Crystal & Symmetry & System & Theory & Remark & γ$_{surf}$ [J/m2] \\
\hline
CoTe$_2$ & Pnnm, No. 58 & (010) surface plane, thickness t = 12.4 Å & r2SCAN & doubtful: it includes the strain energy of another functional's geometry & 0.22 \\
Ti$_2$Mo$_2$CN & Imm2, No. 44 & (100) surface plane, thickness t = 6.3 Å & r2SCAN & doubtful: it includes the strain energy of another functional's geometry & 2.14 \\